Simulation summary

baddeleyite (ZrO₂), Mn on the Zr site (Mn_Zr), using elemental reference phases for the atomic chemical potentials | HSE06 (remark: a hybrid suits this metal reservoir poorly; not checked against measurements) | formation energy with Fermi level in mid gap 5.94 eV | most stable charge with Fermi level in mid gap -1 e | formation energy with Fermi level at valence band top (charge +3) 4.61 eV | formation energy with Fermi level at valence band top (charge +1) 5.99 eV | formation energy with Fermi level at valence band top (charge 0) 6.69 eV | formation energy with Fermi level at valence band top (charge -1) 8.57 eV